Computed values

Ce2Ir5B4 [Fmmm] was studied in r²SCAN, where its mean atomic volume equals 14.2 A^3/atom.